DFT results

compound  symmetry  system  theory  remark  Q_int (equilibrium, Ti-rich, from the most stable site) [eV]  Q_int (equilibrium, Si-rich, from the most stable site) [eV]
TiSi  Pnma  dissolved Mo, rich limits set by the pure elements or spontaneous vacancies, ignoring other compounds  r2SCAN meta-GGA  not checked against measurements  5.18  6.79